interstitial oxygen near the interfaces of SiO2 with the two polar faces of Al0.25Ga0.75N, 5.1 Å into the Al0.25Ga0.75N from interface 2, the N face, (000-1), of Al0.25Ga0.75N against SiO2, bonded to 2 Al + 2 Ga at charge +2, bonded to 3 Al at charge -2, Fermi level at the VBM of Al0.25Ga0.75N, against O2 molecules by HSE06 (remark: one site in one model; includes a wider rearrangement of the stack; the defect moves or rebonds away from this site; not checked against measurements) => formation energy, charge state +2 -1.90 eV, formation energy, charge state +1 -0.75 eV
the Σ9 (221)[1-10] symmetric tilt grain boundary in fcc Ag, pulled along its normal at 0 K with the lateral lattice held, 80-site bicrystal 5.8 Å across at its narrowest with boundaries 14 Å apart, 450 eV cutoff by PBEsol (remark: not checked against measurements; a rearranged structure's, as it gave way in part first, so it may depend much on the loading steps; usually a few % past an instability) => ideal tensile strength (maximum normal stress) 9.8 GPa
non-crystalline In–Ga–Zn oxide with [In]:[Ga]:[Zn] = 1:4:1, O atom (neighbours Ga at 1.85 Å (which has 4 O), Ga at 1.95 Å (5 O), In at 2.10 Å (5 O); 2.66 Å from the defect) at an O vacancy (charge 0; the missing O was bonded to 3 In and 1 Ga; nearest metals Ga at 1.6 Å, In at 1.8 Å, In at 2.6 Å, In at 2.7 Å and Ga at 3.2 Å), spectral broadening 1 eV, measured ZnO peak used as the energy calibration standard by r²SCAN with a full core hole (remark: such values missed their lab check; a learned potential made the glass) => O K-edge onset energy (σ = 0.25 Mb) 532.05 eV, center of gravity of the O K-edge absorption from 528 to 548 eV 538.77 eV, O K-edge XAS peak position (1st of 3 peaks) 534.5 eV, O K-edge absorption peak energy (2nd of 3 peaks) 539.3 eV, position of the 3rd of 3 oxygen K-edge X-ray absorption peaks 542.0 eV
the transition state of the gas-phase protolysis BH2Br + H2 → BH3 + HBr, singlet path by ωB97X-D3(BJ) => interatomic distance R(H-Br) of the incipient bond 1.58 Å, forming-bond H-Br Mayer BO 0.58